At the PBEsol level, neutral boron in an interstitial position (B(i)) in tetragonal LaCuPdSb2 [P4/nmm, no. 129] (40-atom cell, from the pure elements) shows an E_form of 2.28 eV.
At the r2SCAN+SOC level, niobium-site tin (Sn(Nb)) (12-fold site) in tetragonal Nb5Se4 [I4/m, no. 87] (1 in 15) shows a density of electronic states g(E) within roughly 0.4 eV on either side of the Fermi level of 0.558 states/eV per atom.
According to r2SCAN+D3(BJ), monoclinic Ga2Te3Se2 [C2/m, no. 12] has an electron band mass of 0.37 m₀.
According to optB88-vdW, orthorhombic WTiMo2S8 [Pmm2, no. 25] has a density of electronic states g(E) within roughly 0.4 eV on either side of the Fermi level of 0.305 states/eV per atom.
According to r²SCAN, tetragonal Sc2CuGa2 [P4/mbm, no. 127] has a density of electronic states g(E) within roughly 0.2 eV on either side of the Fermi level of 0.596 states/eV per atom.
According to PBEsol, Cd substituting for Al in La2Ir4AlSn3 [P-4m2] (1 in 4) has a density of electronic states g(E) within roughly 0.4 eV on either side of the Fermi level of 0.604 states/eV per atom.
According to SevenNet-0 (machine-learned potential), silicon-site bismuth (Bi(Si)) in orthorhombic Cu2SiSe3 [Cmc2_1, no. 36] (1 in 6) has an energy of substitution of 0.80 eV.
According to BEEF-vdW, yttrium-site titanium (Ti(Y)) in monoclinic YRuCu [C2/m, no. 12] (1 in 12) has a density of electronic states g(E) within roughly 0.4 eV on either side of the Fermi level of 0.731 states/eV per atom.
According to PBEsol, the (100) surface of Mg2ZnO3 [Cmc21] (9.8 Å film) has a surface formation energy of 1.44 J/m2.
At the PBEsol level, neutral antisite boron on the silicon sublattice (B(Si)) in trigonal Ni6BSi2 [P31m, no. 157] (27-atom cell, from the pure elements) shows an E_form of 1.36 eV.
At the PBEsol level, tetragonal Zr8Au [I4/mmm, no. 139] shows an elastic constant C33 of 110.8 GPa, an elastic constant C44 of 46.05 GPa, a Poisson's ratio (Hill) of 0.400, a longitudinal sound speed in the polycrystalline material of 4.103 km/s, a vt (polycrystal) of 1.674 km/s and a Debye temperature (elastic) of 203.3 K.
At the PBEsol level, a neutral Pt interstitial in BaPt2Al2 [P4/nmm] (30-atom cell) shows a density of electronic states g(E) within roughly 0.4 eV on either side of the Fermi level of 0.514 states/eV per atom.
According to r2SCAN+D3(BJ), HfTiSnSe3S3 [Cm] (remark: doubtful) has an electron band mass of 0.69 m₀.
According to r2SCAN+SOC, the (110) tetragonal AuAgIn surface [I4mm, no. 107] (12.6 Å film) has a calculated bandgap energy of 0.00 eV.
At the r²SCAN level, the (110) tetragonal Fe2Ge surface [I4/mmm, no. 139] (10.8 Å film) shows a nearest-neighbor distance averaged over all atoms of 2.491 Å, a z_max − z_min of the slab's atomic positions of 9.255 Å and a shortest interatomic distance d_min of 2.446 Å.
At the LDA level, oxygen-site carbon (C(O)) in hexagonal La5Sn3O [P6_3/mcm, no. 193] (1 in 4) (remark: doubtful: it includes the strain energy of another functional's geometry) shows an energy of substitution of 6.23 eV.
According to LDA, the (100) orthorhombic silver aluminum disulfide surface [Pna2_1, no. 33] (16.4 Å film) has a valence band maximum below the vacuum level of 6.18 eV.
At the HSEsol level, hexagonal lithium borocarbide [P-6m2, no. 187] shows an elastic constant C33 of 212.3 GPa, an elastic constant C44 of 39.84 GPa and a Poisson's ratio (Hill) of 0.191.
According to r²SCAN, the (101) tetragonal Pt4Pd5Ge4 surface [I4/m, no. 87] (7.4 Å film) has a surface formation energy of 1.14 J/m2.
At the PBEsol level, gallium-site germanium (Ge(Ga)) in trigonal Sr3TaGa2O9 [P-3m1, no. 164] (1 in 4) shows an energy of substitution of -1.50 eV.
According to HSE06, IrRh2In4 [R-3m] (remark: doubtful: it includes the strain energy of another functional's geometry) has an E_form of -0.47 eV/atom.
At the PBEsol level, the (110) half-Heusler TaCoSn surface (8.3 Å film) shows a WF of 4.47 eV.
At the r²SCAN level, a (111)-oriented slab of YbTl3 (about 8 Å thick) shows a WF of 3.63 eV.
According to PBEsol, the (010) monoclinic CuInGa3 surface [P2_1/m, no. 11] (3.9 Å film) has a surface formation energy of 0.79 J/m2.
At the HSE06 level, boron-site aluminum (Al(B)) in orthorhombic ruthenium diboride (1 in 16) (remark: doubtful: it includes the strain energy of another functional's geometry) shows an energy of substitution of 1.98 eV.
At the r2SCAN+SOC level, rhombohedral Y3C [R-3m, no. 166] shows a mean atomic volume of 25.8 A^3/atom.
At the HSE06 level, the (11-20) rhombohedral KScSe2 surface [R3m, no. 160] (5.9 Å film) shows a nearest-neighbor distance averaged over all atoms of 2.740 Å, a z_max − z_min of the slab's atomic positions of 4.930 Å and a shortest interatomic distance d_min of 2.525 Å.
According to HISS, the (001) monoclinic V4Rh surface [C2/m, no. 12] (7.9 Å film) (remark: doubtful: it includes the strain energy of another functional's geometry) has a surface formation energy of 3.00 J/m2.
At the PBEsol level, rhodium-site cobalt (Co(Rh)) in rhombohedral Ca2Rh3Pt [R-3m, no. 166] (1 in 12) shows a density of electronic states g(E) within roughly 0.4 eV on either side of the Fermi level of 0.833 states/eV per atom, a spin polarisation of the electronic states near the Fermi level of -14.75 %, a cell spin magnetic moment of 1.972 μB and a largest on-site spin moment of 1.480 μB.
According to SevenNet-0 (machine-learned potential), the (001) monoclinic Pb2SeO4F2 surface [C2/c, no. 15] (8.3 Å film) has a surface formation energy of 0.24 J/m2.
According to LDA, a neutral manganese vacancy defect (v(Mn)) in orthorhombic manganese difluoride [Pbcn, no. 60] (24-atom cell) has a cell spin magnetic moment of 3 μB and a largest on-site spin moment of 4.801 μB.
At the r²SCAN level, tellurium-site iodine (I(Te)) in hexagonal Sc10Sb3Te3 [P-62m, no. 189] (1 in 6) shows a density of electronic states g(E) within roughly 0.4 eV on either side of the Fermi level of 0.762 states/eV per atom.